First-principles data

Ba2FeGe2O7 (P-421m) was studied in r2SCAN+U, where its rms vibrational amplitude of barium in the c direction at 298 K equals 0.095 angstrom, its r.m.s. amplitude of thermal vibration of Ba transverse to the c-axis at T = 298 K equals 0.099 angstrom, its rms vibrational amplitude of iron in the c direction at 298 K equals 0.117 angstrom, its r.m.s. amplitude of thermal vibration of Fe transverse to the c-axis at T = 298 K equals 0.085 angstrom, its rms vibrational amplitude of germanium in the c direction at 298 K equals 0.078 angstrom and its r.m.s. amplitude of thermal vibration of Ge transverse to the c-axis at T = 298 K equals 0.082 angstrom.
Within r2SCAN+U, NiAlCrO<sub>4</sub> (P4<sub>1</sub>22) is found to have an rms vibrational amplitude of oxygen in the c direction at 298 K of 0.065 angstrom and a r.m.s. amplitude of thermal vibration of O transverse to the c-axis at T = 298 K of 0.064 angstrom.